Calculated properties

- RbAuH3 (space group I4/mmm): r2SCAN+rVV10 net spin moment 0.0 μB/atom
- Mn2Ga3AlO8 (space group R-3m): r2SCAN+U net spin moment 0.0 μB/atom
- Ca3NdO4 (space group R-3m): DFT (r2SCAN) (remark: 4f moments left out) net spin moment 0.0 μB/atom
- Rb3As4OCl6F7 (space group P1): hybrid DFT (HSE06) net spin moment 0.0 μB/atom
- Mn2PdO6 (space group P-31m): r2SCAN+U net spin moment 0.0 μB/atom
- ThMg4As4 (space group R-3m): r2SCAN+rVV10 net spin moment 0.0 μB/atom
- K2TaAsO6 (space group Fm-3m): DFT (r2SCAN) net spin moment 0.0 μB/atom
- Sn4WO11 (space group P-1): DFT (PBEsol) net spin moment 0.0 μB/atom
- Cd2SnGeO6 (space group R3): hybrid DFT (HSE06) net spin moment 0.0 μB/atom
- LuMgFeO4 (space group R3m): r2SCAN+U net spin moment 0.0 μB/atom
- V3P2S (space group P6_3/mmc): DFT (r2SCAN) net spin moment 0.0 μB/atom
- AlCr2V3O12 (space group C2/m): r2SCAN+U net spin moment 0.0 μB/atom
- Na2Zn3Ge3P4S4 (space group P-4): hybrid DFT (HSE06) net spin moment 0.0 μB/atom
- NaSnSb (space group P63mc): hybrid DFT (HSE06) net spin moment 0.0 μB/atom
- La6Al14Sn18Ge2Sb19 (space group P-3m1): DFT (r2SCAN) net spin moment 0.0 μB/atom
- CuBe7Al (space group I4_1md): DFT (r2SCAN) net spin moment 0.0 μB/atom
- InPS4 (space group I-4): DFT (r2SCAN) net spin moment 0.0 μB/atom
- Zn7O6S (space group R3): DFT (r2SCAN) net spin moment 0.0 μB/atom
- InSn2SbO8 (space group C2/c): DFT (r2SCAN) net spin moment 0.0 μB/atom
- Zr5ReOs4 (space group P4/m): DFT (r2SCAN) net spin moment 0.0 μB/atom
- WSiC2 (space group P63/mmc): DFT (r2SCAN) net spin moment 0.0 μB/atom
- BaLa2Sc2Ru2As2O5 (space group I4/mmm): DFT (r2SCAN) net spin moment 0.0 μB/atom
- AlNbO4 (space group I41md): hybrid DFT (HSE06) net spin moment 0.0 μB/atom
- MgZn4S5 (space group Cmc2_1): r2SCAN+rVV10 net spin moment 0.0 μB/atom